rhombohedral BaCuGe2 [R-3m, no. 166]; MACE-MPA-0 (machine-learned potential); bulk modulus B0: 50 GPa